{"formula": "Sc-Ir-In compound ScIr4In4", "sg": "I-4m2, tetragonal", "case": "(1110) facet", "xc": "RPBE", "adsorption energy of H by RPBE [eV]": -0.74, "adsorption energy of CH3 by RPBE [eV]": 0.41, "adsorption energy of H less that of CH3 by RPBE [eV]": -1.15}
{"formula": "Rh14Cu6Sn9", "sg": "C2/m", "case": "(001) surface", "xc": "RPBE", "adsorption energy of H by RPBE [eV]": -0.24, "adsorption energy of C by RPBE [eV]": 3.13, "adsorption energy of H less that of C by RPBE [eV]": -3.37}
{"formula": "Mg-Ni-Cu compound MgNiCu", "sg": "Imma, orthorhombic", "case": "(101) facet", "xc": "RPBE", "adsorption energy of H by RPBE [eV]": -0.57}
{"formula": "Tl2Mo9S11", "sg": "R-3c", "case": "(01-12) surface", "xc": "RPBE", "adsorption energy of H by RPBE [eV]": 0.40}